| Formula | Symmetry | Method | Surface energy weighted by Wulff facet area fractions [J/m2] | Area fraction of the dominant facet family in the Wulff shape [%] | Equilibrium morphology flatness | Elongation of the equilibrium crystal habit | Degree of sphericity of the equilibrium crystal habit | Nanoparticle formation energy (size 5 nm) [eV/atom] |
|---|---|---|---|---|---|---|---|---|
| TmBO3 | No. 15 | r2SCAN | 1.17 | 44 | 1.04 | 1.65 | 0.88 | -3.330 |